Na₃ClI₂ in P3̄m1, No. 164, (0001) biaxial strain, ε = +3% | SevenNet-0 (machine-learned potential) | mean atomic volume: 31.5 Å³/atom